Computed values

When a MgZnTeSe(11-20) slab in P3m1 is calculated with r2SCAN meta-GGA, the ionization potential (IP) is 5.71 eV.

When a Mg2GeSiN4(010) slab in Pc is calculated with r2SCAN meta-GGA, the ionization potential (IP) is 4.83 eV.